With PBEsol ΔSCF on r2SCAN+rVV10 geometries, we obtain for a surface Si atom (bonded to O and 2 Si, and to O of the adsorbate; 1.4 Å below the adsorbate-free surface's top heavy atom) beside reacted MoO2Cl2 (split into Cl2MoO (on O) and O (on Si)) on silicon (111) surface with one OH bonded to every outermost atom (coverage = 0.87/nm2) (remark: its lab check passed, but had no case like this; an idealized termination; other products may be lower) a Si 2p3/2 core-level binding energy (CLBE, from the surface's pre-adsorption vacuum level, aligned to one measured peak) of 105.06 eV and a Si 2p3/2 relative binding energy (substrate line set to zero) of 1.31 eV. With HSE06 ΔSCF on r2SCAN+rVV10 geometries, we obtain for a surface Si atom (bonded to 3 N, and to O of the adsorbate; 0.3 Å below the adsorbate-free surface's top heavy atom; one of 3 alike) beside intact adsorbed W(CO)6 on bare β-Si3N4(0001) (coverage 0.67 per nm²) (remark: its lab check passed, but had no case like this; the surface is metastable, as it has a lower form) a Si 2p3/2 core-level binding energy (CLBE, from the surface's pre-adsorption vacuum level, aligned to one measured peak) of 107.48 eV and a Si 2p3/2 relative binding energy (substrate line set to zero) of 0.67 eV.